Computed values

compound, space group, case, functional, WF [eV]
(0 0 1) tetragonal NiZnAs surface, P4/nmm, 22.1 Å thin film, OFR2, 4.49